When CH3Cl adsorbed on the Si-terminated NbSi2(10-12) surface is calculated with optB88-vdW//rev-vdW-DF2 (remark: the same calculation in rev-vdW-DF2 missed its lab check on binding energies), the harmonic free energy of adsorption at 10 Pa (200 °C) is 0.68 eV, the harmonic free energy of adsorption at 10 Pa (300 °C) is 0.90 eV and the harmonic free energy of adsorption at 10 Pa (400 °C) is 1.11 eV. When gaseous BClI2⁺ (doublet, rearranged, cation of: chlorodiiodoborane) is calculated with ωB97X-D3(BJ), the B-Cl distance is 1.671 Å and the shortest B-I distance is 2.115 Å. We ran ωB97M-V//ωB97X-D3(BJ) on gaseous Mo(CO)3(PH3) (name: tricarbonyl(phosphine)molybdenum) (remark: not checked against measurements; far from the other functionals) and found that its adiabatic ionization energy is 7.22 eV. When antisite N on the Al sublattice (N(Al)) in aluminum nitride (overall spin moment 1 μB when the defect charge is -3, 0 μB when it is -4, metastable arrangement when it is -3) is calculated with DD-r²SCAN (remark: an unsure charge correction), the transition level above valence band (-3/-4) is 5.66 eV and the transition level below conduction band (-3/-4) is 0.98 eV. When the 180° domain wall on (10-10) in wurtzite BeO (the zigzag inversion boundary IDB*, at -2% biaxial strain across the polar axis) is calculated with r²SCAN+rVV10, the mean bond length of Be (inside a domain) is 1.624 Å, the mean bond length of Be (at the wall) is 1.616 Å and the mean bond length of Be (at the moving wall's transition state) is 1.607 Å. When an isolated Cu adatom on W(100) is calculated with r²SCAN+rVV10 (remark: the slab's magnetism may be an artefact), the distance to the nearest W atom (at the easiest hop's saddle) is 2.51 Å, the height above the clean surface's outermost atom (at the easiest hop's saddle) is 2.14 Å, the Bader charge (at the easiest hop's saddle) is -0.27 e and the magnitude of its Hirshfeld spin moment (at the easiest hop's saddle) is 0.00 μB. We ran ωB97X-D3(BJ) on gaseous NH2⁺ (triplet, cation of: amino radical) and found that its Hirshfeld charge on the N atom is 0.39 e, its Hirshfeld charge on each H atom is 0.31 e, its Hirshfeld spin population on the N atom is 1.85 and its Hirshfeld spin population on each H atom is 0.08. We ran LAK on r²SCAN geometries on a Ga atom (with a share of the trapped electrons; neighbours O at 1.82, 2.00 and 2.01 Å; H at 2.18 Å; nearest metal Ga at 2.46 Å; 1.61 Å from the defect) at an O vacancy holding one H (charge -1; as H on metal; the missing O was bonded to 2 Ga and 1 Zn; nearest metals Ga at 1.6 Å, Ga at 1.7 Å, Zn at 2.1 Å, Zn at 2.6 Å and Zn at 3.5 Å) in amorphous gallium-zinc oxide (1:2 Ga:Zn) (remark: such values missed their lab check; a learned potential made the glass; metals trap two of the electrons, and in HSE06 such forms are almost never as stable as charge +1) and found that its quadrupole coupling C_Q of ⁷¹Ga is -34.0 MHz and its field-gradient asymmetry η is 0.72.